Formula  Space group  Theory  Remark  Result
CuAt  F-43m  HSEsol  without LO-TO splitting  highest Γ-point phonon frequency 127 1/cm
BaLaTe₂  R-3m, rhombohedral  MACE-MPA-0 (machine-learned potential)  -  bulk modulus 42 GPa
NbNiGe  F-43m  DFT-r2SCAN  doubtful  electron mean free path at 300 K 1.128 nm
Ga2PAs  Cm  DFT-HSE06  -  atomic volume 21.6 Å³/atom